DFT results

Compound, Symmetry, Case, Theory, Remark, Result, experimental value
In1 N3 Y2, "P3̄m1, No. 164", on the lattice of Sc2InN3, PBE, -, orientationally averaged effective hole mass (harmonic average) 0.406 mₑ, -
CO2, I-42d, -, GLLB-SC, -, orientationally averaged effective hole mass (harmonic average) 1.626 mₑ, -
Al1 As2 B1, "P4̄m2, No. 115", -, LDA, -, orientationally averaged effective hole mass (harmonic average) 0.215 mₑ, -
B2 P1 Sb1, "P4̄m2, No. 115", -, LDA, -, "orientationally averaged effective hole mass (harmonic average) 0.251 mₑ; energy of mixing ΔE_mix (reference states: BP and BSb, both in space group F4̄3m) 132.2 meV/atom", -
InAl2As2Sb, I-4m2, -, PBEsol, -, orientationally averaged effective hole mass (harmonic average) 0.127 mₑ; Voigt–Reuss–Hill shear modulus 31.09 GPa; VRH Young's modulus 79.46 GPa; elastic stiffness coefficient c11 107.6 GPa; elastic stiffness coefficient c12 26.05 GPa, -
Li2 N2 Zr1, "P3̄m1, No. 164", -, r2SCAN, -, orientationally averaged effective hole mass (harmonic average) 0.521 mₑ, -
LiInO2, I41/amd, "+2% biaxial strain in the (001) plane, other dimensions held", PBE, doubtful, orientationally averaged effective hole mass (harmonic average) 1.473 mₑ, -
La2 O2 Se1, "P3̄m1, No. 164", -, LDA, -, orientationally averaged effective hole mass (harmonic average) 0.859 mₑ, -
rock salt CsI, -, -, PBEsol, -, orientationally averaged effective hole mass (harmonic average) 1.123 mₑ; Voigt–Reuss–Hill shear modulus 4.45 GPa; VRH Young's modulus 11.64 GPa; elastic stiffness coefficient c11 24.97 GPa; elastic stiffness coefficient c12 2.59 GPa, "CsI (Pm-3m): shear modulus 7.4 GPa (298 K, Hill average of single-crystal elastic constants, ultrasonic); CsI (cubic, Pm-3m): Young's modulus 18 GPa (polycrystal, 293 K)"
3C-SiC, "F4̄3m, No. 216", +2.4% uniaxial strain along [110], GFN1-xTB (tight binding), -, "orientationally averaged effective hole mass (harmonic average) 0.733 mₑ; energy difference ΔE with respect to the unstrained lattice 6.912 meV/atom; uniaxial stress (+ tensile, − compressive) 8.132 GPa", "unstrained SiC (3C, F-43m): hole mass 0.45 m_e"
O1 Zn1, "F4̄3m, No. 216", -2% biaxial strain in the (001) plane, r2SCAN, -, orientationally averaged effective hole mass (harmonic average) 0.496 mₑ; energy difference ΔE with respect to the unstrained lattice 3.626 meV/atom; half-trace of the in-plane stress tensor (compression negative) -2.084 GPa, "unstrained O1 Zn1 (wurtzite, P63mc): hole mass 0.59 m_e (single value)"
C1 N1 Na1 O1, "R3m, No. 160", "+1.5% biaxial strain in the (0001) plane, other dimensions held", r2SCAN, -, orientationally averaged effective hole mass (harmonic average) 2.422 mₑ; energy difference ΔE with respect to the unstrained lattice 0.707 meV/atom; half-trace of the in-plane stress tensor (compression negative) 0.802 GPa, -
ScAlGaN3, P3m1, -, LDA, -, orientationally averaged effective hole mass (harmonic average) 0.689 mₑ, -
Hg2 Mg1 S3, "I4̄m2, No. 119", -, PBE, -, orientationally averaged effective hole mass (harmonic average) 0.184 mₑ, -
sphalerite ZnTe, -, +2% uniaxial strain along [111], PBE+D3, -, "orientationally averaged effective hole mass (harmonic average) 0.187 mₑ; energy difference ΔE with respect to the unstrained lattice 2.603 meV/atom; uniaxial stress (+ tensile, − compressive) 1.544 GPa", "unstrained ZnTe (zinc blende, F-43m): hole mass 0.6 m_e (single value)"
C, Fd-3m, +0.8% uniaxial strain along [001], GFN1-xTB (tight binding), -, "orientationally averaged effective hole mass (harmonic average) 0.425 mₑ; energy difference ΔE with respect to the unstrained lattice 1.066 meV/atom; uniaxial stress (+ tensile, − compressive) 7.690 GPa", "unstrained C (diamond, Fd-3m): hole mass 1.1 m_e (300 K)"